{"formula": "aqueous SiF3-OSi(OH)3 + NH3 reaction (Si–O cleavage, SiO2 cluster model)", "case": "plus 3 explicit H2O, etchant conc. 1 M, proceeding associatively", "xc": "LC-ωPBE-D3(BJ)/SMD//B3LYP-D4", "remark": "this method missed its lab check; the change with temperature is unreliable", "log10 of the Eyring rate constant per bond (s⁻¹) at 80 °C and 1 M etchant": 1.5}
{"formula": "H-terminated InP(001)-(2×2)", "case": "reaction InCH3(g) + H* → InH(CH3)* (insertion in a surface bond) at a surface P atom, one H per dimer, 1.39 nm² cell", "xc": "r2SCAN+rVV10", "remark": "not checked against measurements; a lower path may exist", "energy barrier measured from the adsorbed state [eV]": 0.74, "E_TS − E(separated reactants) [eV]": -0.14, "reverse reaction barrier [eV]": 1.19}
{"formula": "gaseous GaHCl2", "case": "name: dichlorohydridogallium", "xc": "binary-encounter-Bethe (BEB) theory on Hartree-Fock orbitals with an ωB97M-V threshold", "remark": "not checked against measurements", "k_ion (Maxwellian electrons, k_BT = 2 eV) [m³/s]": 1.5e-16, "k_ion (Maxwellian electrons, k_BT = 3 eV) [m³/s]": 1.6e-15, "k_ion (Maxwellian electrons, k_BT = 5 eV) [m³/s]": 1.2e-14, "k_ion (Maxwellian electrons, k_BT = 10 eV) [m³/s]": 6.5e-14}
{"formula": "bare Pt(111)", "case": "reaction HfCl4 → HfCl3* + Cl* at a full inhibitor layer of ethanol (bound by EtOH → C2H5O* + ½ H2; 4.2 per nm²), less one molecule per cell,, 1.67 nm² cell, gas at 10 Pa", "xc": "transition-state theory on r2SCAN+rVV10", "remark": "not checked against measurements; a lower path may exist; from a constrained structure, not a true saddle; the inhibitors move aside, over an unknown barrier; the product can fall back, so it assumes a further step that takes 1 s; with estimated vibrations", "log10(net TOF / s⁻¹) at 150 °C, without competing reactions": -5.7, "log10(net TOF / s⁻¹) at 250 °C, without competing reactions": -4.4, "log10(net TOF / s⁻¹) at 350 °C, without competing reactions": -3.5}
{"formula": "rhombohedral Ni3Se2", "case": "relaxed using the r2SCAN functional", "xc": "r2SCAN + Boltzmann transport with a constant mean free path", "remark": "this method missed its lab check; the bands' parts of the mean Hall coefficient nearly cancel, so unequal scattering could change even its sign", "effective carrier density derived from the magnitude of the averaged Hall coefficient at 295 K [×10²² cm⁻³]": 5.56, "Hall mobility at 295 K divided by the mean free path in nm [cm²/Vs]": 0.618}
{"formula": "gas-phase dissociative ionization e⁻ + Sb(OEt) → Sb⁺ + OEt + 2 e⁻", "xc": "ωB97M-V//ωB97X-D3(BJ)", "remark": "not checked against measurements; an atom's spin-orbit lowering may be too small; a structure keeps a stray imaginary mode", "thermochemical reaction threshold ΔE(0 K) [eV]": 11.03}
{"formula": "clean Ru(0001)", "case": "reaction RuO4 → RuO3* + O* at a full inhibitor layer of 2,2,6,6-tetramethyl-3,5-heptanedione (enol) (bound by Hthd → C11H19O2* + ½ H2; 1.9 per nm²), in-plane cell area 1.57 nm², pressure of the gas 10 Pa", "xc": "transition-state theory on optB88-vdW//r2SCAN+rVV10", "remark": "not checked against measurements; from a constrained structure, not a true saddle; the adsorbed precursor is ionized, so this holds only at about one per cell; the inhibitors move aside, over an unknown barrier; the top may be a constrained point on the way into the layer; with estimated vibrations", "Arrhenius activation energy E_a with the adsorbed state as initial state, T = 250 °C [eV]": 0.29, "common logarithm of the forward reaction rate coefficient (per second, from the adsorbed state) at 250 °C": 9.3}
{"formula": "the aqueous conversion of [Cd(C2H4NO2)(H2O)4]⁺ (octahedral, singlet, ligand bound by 1 amine N and 1 carboxyl O) to [Cd(C2H4NO2)(H2O)5]⁺ (octahedral, singlet, ligand bound by 1 amine N)", "case": "balanced by liquid water; ligand, in any protonation state: glycinate", "xc": "PBE0-D3(BJ)/SMD//B3LYP-D4 with no outer waters", "remark": "not checked against measurements", "standard Gibbs free energy change at 25 °C [kJ mol⁻¹]": 27.3}
{"formula": "wz-GaN with a cation-site Sc concentration of 20.8%", "case": "0 GPa, Ga38Sc10N48 quasirandom supercell, single configuration, one polar domain", "xc": "DFT (LDA)", "remark": "the same calculation in r2SCAN+rVV10 missed its lab check", "piezoelectric tensor component d33 [pm/V]": 7.2, "piezoelectric tensor component d31 [pm/V]": -3.1, "piezoelectric tensor component d15 [pm/V]": -3.9, "thin-film piezoelectric coefficient d33,f along c, substrate-clamped [pm/V]": 4.65}
{"formula": "aqueous cleavage of the Si-O bond of SiF3-OSi(CH3)3 (a cluster model of a silylated oxide or low-k film) by acid hydrolysis with H3O⁺", "case": "plus 3 explicit H2O, etchant conc. 1 M, proceeding associatively", "xc": "B3LYP-D4/C-PCM", "remark": "this method missed its lab check", "free energy difference at 25 °C between the two points that fix the ωB97M-V barrier (upper minus lower) [kJ mol⁻¹]": 75.2}
{"formula": "the first intermediate in the aqueous cleavage of the Si-N bond of Si(NHSiH3)2F-NHSiH3 (a cluster model of silicon nitride) by HO2⁻ (keeping its O-O bond)", "case": "3 further explicit waters, etchant at 1 mol/L, associative path; at this point: adduct", "xc": "B3LYP-D4/C-PCM", "length of the Si–N bond to the leaving group [Å]": 1.768, "new-bond length d(Si–O) [Å]": 1.820, "angle θ between the newly formed bond and the bond to the leaving group (LG) [°]": 94}
{"formula": "CH2CHCH adspecies on the Al termination of RuAl(100)", "xc": "rev-vdW-DF2", "adsorbate net charge from Bader charge analysis [e]": -1.62, "Δφ on adsorption at 1.07 nm² per adsorbate [eV]": 0.27, "upper end of the adsorbate's harmonic vibrational spectrum [cm⁻¹]": 2992}
{"formula": "α-Al2O3", "sg": "R-3c", "case": "P on O's site, charge 0, spin 1/2, about C2 symmetry, nucleus: Al with 5 O at 1.78 to 2.12 Å and 1 P at 2.12 Å, 2.12 Å from the atom with the most spin, mean of 2 alike", "xc": "PBEsol on HSE06 geometries", "remark": "the isotropic part lacks core polarization", "isotropic component of the aluminum-27 hyperfine interaction [MHz]": -18.3, "²⁷Al anisotropic hyperfine constant b (A∥ = a + 2b) [MHz]": 0.86}
{"formula": "1L-GeSe in the SnS-type phase", "case": "at -4% biaxial strain, in a form with the cell's two metals shifted opposite ways, on the polar form's lattice", "xc": "DFT (r2SCAN)", "remark": "not checked against measurements; the gap closes away from the polar form, so it's sensitive to the k-mesh", "energy measured from that of the polar phase [meV per 4-atom cell]": 236.95}
{"formula": "chlorine-covered silicon (001) 2×1 surface", "case": "reaction P(SiH3)3(g) + Cl* → P(SiH3)2* + SiH3Cl(g) (exchange with a surface group; the two bonds swap partners) at a surface Ge atom next to Si, surface cell area 2.36 nm²", "xc": "ωB97M-V//r2SCAN+rVV10", "remark": "not checked against measurements", "energy barrier measured from the adsorbed state [eV]": 0.86, "E_TS − E(separated reactants) [eV]": 0.47, "reverse activation energy from the adsorbed products [eV]": 0.79}
{"formula": "gas-phase reaction Ga(iPr)Cl2 → GaCl2 + iPr", "xc": "ωB97M-V//PBE0-D3(BJ)", "remark": "not checked against measurements", "bond dissociation enthalpy (BDE) at 298 K [kJ mol⁻¹]": 279.8, "G(products) − G(reactants) at 298 K and 1 bar [kJ mol⁻¹]": 225, "G(products) − G(reactants) at 500 K and 1 bar [kJ mol⁻¹]": 186, "G(products) − G(reactants) at 700 K and 1 bar [kJ mol⁻¹]": 148}